Simulation summary

At the DFT-r2SCAN level, MnCuAu2 (Pmmn) shows a zz component of the Au electric-field-gradient tensor in its principal axis system of -4.75 ×10²¹ V/m², an asymmetry parameter of the electric field gradient at Au of 0.08, a magnitude of the Au quadrupole coupling constant of 62.8 MHz and a highest nuclear quadrupole resonance frequency of gold of 31.4 MHz. At the DFT-r2SCAN level, cubic RuMn₄Nb (F-43m) (remark: With all its spins parallel, the crystal lies 215 meV per spin above this order in r2SCAN, which is far less than in the model. So its spins don't follow the model, and none of these values can be relied on) shows a paramagnetic Curie–Weiss temperature of -2200 K.